H1 Hf1 Rh3 (Pm-3m, cubic) by DFT (r2SCAN) -> N(E_F) including spin-orbit coupling 0.43 per eV per atom, atomisation energy per atom including spin-orbit effects 5.53 eV atom⁻¹